DFT results

At the r2SCAN level, Nb6Co16Si7 (Fm-3m) shows a density of 8.10 g/cm^3, a ΔE vs. competing phases of -6 meV per atom, a cohesive energy (E_coh) of 5.53 eV/atom and a DOS(EF) of 0.63 per eV per atom.

According to optB86b-vdW, Sr2RhGa (R3m) has a density of 4.52 g/cm^3, a ΔE vs. competing phases of 8 meV per atom and a DOS(EF) of 0.71 per eV per atom.